When the neutral Al vacancy in YbAl$_2$ (Fd$\bar{3}$m) (24-atom supercell, Yb-rich conditions) is calculated with MACE-MPA-0 (machine-learned potential), the defect formation enthalpy ΔH$_f$ is 0.75 eV.
When a neutral Hf-on-Ti antisite defect in HfTi$_2$MoN$_4$ (P$\bar{3}$m1) (32-atom supercell, referenced to the pure elements) is calculated with r2SCAN (remark: doubtful), the defect formation enthalpy ΔH$_f$ is 0.43 eV.
When the neutral Sb vacancy (next to 1 B) in In$_4$BSb$_5$ (Cm) (30-atom supercell, referenced to the pure elements) is calculated with r2SCAN, the defect formation enthalpy ΔH$_f$ is 2.16 eV.
When a neutral Fe-on-Ni antisite defect (next to 4 Co, 4 Ni and 4 Pd) in FeCo$_2$PdNi$_4$ (P$\bar{4}$m2) (32-atom supercell, referenced to the pure elements) is calculated with BEEF-vdW (remark: doubtful: it includes the strain energy of another functional's geometry), the defect formation enthalpy ΔH$_f$ is -0.23 eV.
We ran r2SCAN on a neutral S-on-Cd antisite defect in Pb$_2$CdSSe$_2$ (I4mm) (30-atom supercell, referenced to the pure elements) and found that its defect formation enthalpy ΔH$_f$ is 2.82 eV.
When a neutral Ge vacancy (next to 4 Si) in SnSi2Ge3 (P63mc) (36-atom cell, from the pure elements) is calculated with LDA (remark: doubtful: it includes the strain energy of another functional's geometry), the defect formation enthalpy ΔH$_f$ is 2.57 eV.
We ran vdW-DF-C09 on a neutral Al vacancy (next to 8 Ru) in Ru7CoAl8 (Cmmm) (32-atom cell, from the pure elements) (remark: doubtful: it includes the strain energy of another functional's geometry) and found that its defect formation enthalpy ΔH$_f$ is 4.63 eV.
When a neutral O interstitial in LaZn5Ga7 (C2) (26-atom cell, from the pure elements) is calculated with r2SCAN+rVV10, the defect formation enthalpy ΔH$_f$ is -2.27 eV.
We ran PBEsol on a neutral Rh-on-Sc antisite defect (14-fold site) in Sc$_6$RhTe$_2$ (P31m) (27-atom supercell, referenced to the pure elements) and found that its defect formation enthalpy ΔH$_f$ is 0.22 eV.
We ran PBEsol on the neutral Fe vacancy in TiFePt$_2$ (P4/mmm) (32-atom supercell, referenced to the pure elements) and found that its defect formation enthalpy ΔH$_f$ is 1.51 eV.
When a neutral C-on-Si antisite (site 3 of 7) in Si13C (Imm2) (28-atom cell, C-rich) is calculated with LDA (remark: doubtful: it includes the strain energy of another functional's geometry), the defect formation enthalpy ΔH$_f$ is 2.34 eV.
When a neutral W-on-Mo antisite defect (next to 6 Se) in WMo$_3$Se$_7$Te (Pm) (24-atom supercell, referenced to the pure elements) is calculated with rVV10, the defect formation enthalpy ΔH$_f$ is 0.41 eV.